formula & space group & case & functional & result \\
\hline
MoSiC2 & No. 160 & - & PBEsol & calculated band gap 0.00 eV \\
intermetallic VCr2Mn & No. 139 & (1 0 0) slab, 8.0 Å film & PET-OMat-S (machine-learned potential) & surface formation energy 3.01 J/m2 \\
KTlO2 & R-3m & (11-20) surface, 8.6 Å film & PBEsol & surface formation energy 0.64 J/m2 \\
Al3In3PAs5 & No. 6 & Zn-for-Al substitution (next to 3 As and 1 P), 1 in 6 & PET-OMat-S+D3(BJ) (machine-learned potential) & substitutional energy 0.80 eV \\